Within r²SCAN, orthorhombic Al₄NiRhRu₂ (Pmm2) is found to have a calculated E_gap of 0.00 eV.